## TiTa2P (Cmcm)
r²SCAN results
elastic constant C$_{11}$: 301 GPa
elastic constant C$_{12}$: 121 GPa
elastic constant C$_{13}$: 142 GPa
elastic constant C$_{22}$: 329 GPa
elastic constant C$_{23}$: 140 GPa
elastic constant C$_{33}$: 345 GPa